With r2SCAN, we obtain for a neutral vacancy on the Mg sublattice (VMg) (site 2 of 2) in Mg$_{2}$FeRh$_{4}$Ge (space group P4/mmm) (32-atom supercell, referenced to the pure elements) an energy of formation of 2.6 eV.
With HSE06, we obtain for a neutral Cl-on-Li antisite (ClLi) in LiCl$_{2}$ (space group P$\bar{1}$) (supercell size: 24 atoms, chemical potential limit: Li-rich) (remark: doubtful: it includes the strain energy of another functional's geometry) an energy of formation of 6.9 eV.
Calculations on a neutral Bi-on-Mg antisite (BiMg) in Mg$_{4}$Bi$_{3}$ (space group I$\bar{4}$3d) (supercell size: 28 atoms, chemical potential limit: Bi-rich) with PBEsol yield an energy of formation of 0.2 eV.
With BLYP, we obtain for a neutral vacancy on the La sublattice (VLa) in La$_{2}$Ag$_{4}$ZnGa$_{3}$ (space group P$\bar{4}$m2) (30-atom supercell, referenced to the pure elements) (remark: doubtful: it includes the strain energy of another functional's geometry) an energy of formation of 2.8 eV.
Calculations on a neutral Pd-on-Ge antisite (PdGe) in PdGeTe (space group P2$_{1}$3) (24-atom supercell, referenced to the pure elements) with r2SCAN yield an energy of formation of 0.9 eV.
With PET-MAD-S 1.6 (machine-learned potential), we obtain for a neutral Pt-on-Ga antisite ($\mathrm{Pt_{Ga}}$) in VPtGa (space group I4mm) (27-atom supercell, referenced to the pure elements) an energy of formation of -0.4 eV.
With PET-OMat-S (machine-learned potential), we obtain for a neutral Ni vacancy (next to 4 Al and 8 Pt) in Pt4Ni3Al2 (space group C2/m) (36-atom cell, from the pure elements) an energy of formation of 0.6 eV.
Calculations on a neutral Nb-on-Te antisite (NbTe) (site 1 of 2) in NbW$_{3}$Se$_{6}$Te$_{2}$ (space group P3m1) (36-atom supercell, referenced to the pure elements) with SevenNet-0 (machine-learned potential) (remark: doubtful: it includes the strain energy of another functional's geometry) yield an energy of formation of 2.4 eV.
Calculations on a neutral Pd-on-Sb antisite (PdSb) in MgPt$_{4}$PdSb (space group P4/mmm) (28-atom supercell, referenced to the pure elements) with PBEsol (remark: doubtful) yield an energy of formation of 2.6 eV.
With vdW-DF2, we obtain for a neutral vacancy on the Fe sublattice (VFe) in MnFe$_{2}$PtNi$_{12}$ (space group I4/mmm) (32-atom supercell, referenced to the pure elements) (remark: doubtful: it includes the strain energy of another functional's geometry) an energy of formation of 0.7 eV.
With PET-MAD-S 1.6 (machine-learned potential), we obtain for a neutral vacancy on the Nb sublattice (VNb) in Nb$_{2}$Ru (space group I4/mmm) (supercell size: 27 atoms, chemical potential limit: Ru-rich) an energy of formation of 2.0 eV.
Calculations on a neutral vacancy on the Pt sublattice (VPt) (next to 4 Al and 4 Cu) in Pt$_{4}$Cu$_{3}$Al$_{3}$ (space group P3m1) (30-atom supercell, referenced to the pure elements) with r2SCAN+SOC yield an energy of formation of 1.9 eV.
With r2SCAN+SOC, we obtain for a neutral Rh-on-Si antisite (RhSi) in ScRh$_{2}$Si (space group I4/mmm) (32-atom supercell, referenced to the pure elements) (remark: doubtful: it includes the strain energy of another functional's geometry) an energy of formation of 1.0 eV.
With BEEF-vdW, we obtain for a neutral Cu-on-Se antisite (CuSe) (3-fold site) in Pt$_{4}$CuSe$_{8}$ (space group R$\bar{3}$m) (26-atom supercell, referenced to the pure elements) (remark: doubtful: it includes the strain energy of another functional's geometry) an energy of formation of 1.8 eV.
Calculations on a neutral vacancy on the Se sublattice (VSe) (site 3 of 4) in ordered Cd$_{0.5}$Zn$_{0.5}$S$_{0.5}$Se$_{0.5}$ (space group R3m) (48-atom supercell, referenced to the pure elements) with r2SCAN yield an energy of formation of 2.3 eV.
Calculations on a neutral vacancy on the P sublattice (VP) in La$_{3}$P$_{2}$S (space group P$\bar{3}$m1) (54-atom supercell, referenced to the pure elements) with r2SCAN+D4+SOC (remark: doubtful: it includes the strain energy of another functional's geometry) yield an energy of formation of 4.3 eV.
With r2SCAN, we obtain for a neutral Cr-on-Rh antisite (CrRh) (site 2 of 2) in CrMnRh$_{6}$ (space group P$\bar{6}$m2) (24-atom supercell, referenced to the pure elements) an energy of formation of 0.3 eV.
Calculations on a neutral vacancy on the Zn sublattice (VZn) in SrZn$_{2}$P$_{2}$ (space group P$\bar{3}$m1) (30-atom supercell, referenced to the pure elements) with BEEF-vdW yield an energy of formation of 2.4 eV.
Calculations on a neutral Pt-on-Ni antisite (next to 4 Ni and 8 Pt) in MoPt4Ni3 (space group C2/m) (32-atom cell, from the pure elements) with vdW-DF2 (remark: doubtful: it includes the strain energy of another functional's geometry) yield an energy of formation of 1.1 eV.
With PBEsol, we obtain for a neutral vacancy on the vanadium sublattice ($\mathrm{v_{V}}$) (13-fold site) in V$_{3}$Pd$_{2}$ (space group I4/mmm) (supercell size: 25 atoms, chemical potential limit: V-rich) an energy of formation of 2.4 eV.
Calculations on a neutral vacancy on the Si sublattice (VSi) in a sheet of SiBiTe$_{3}$ (30-atom supercell, referenced to the pure elements) with MACE-MPA-0+D3(BJ) (machine-learned potential) yield an energy of formation of 1.4 eV.
With PBEsol, we obtain for a neutral vacancy on the Ge sublattice (VGe) in Y$_{6}$Ge$_{2}$SbSe$_{3}$ (space group P$\bar{1}$) (36-atom supercell, referenced to the pure elements) an energy of formation of 2.5 eV.
Calculations on a neutral Sc-on-Au antisite (ScAu) (8-fold site) in Sc$_{5}$RhAu$_{4}$ (space group P4/mmm) (40-atom supercell, referenced to the pure elements) with r2SCAN+SOC (remark: doubtful: it includes the strain energy of another functional's geometry) yield an energy of formation of 1.9 eV.
Calculations on a neutral O vacancy (6-fold site) in Na2NiO2 (space group Cmc21) (30-atom cell, from the pure elements) with BLYP (remark: doubtful: it includes the strain energy of another functional's geometry) yield an energy of formation of 3.6 eV.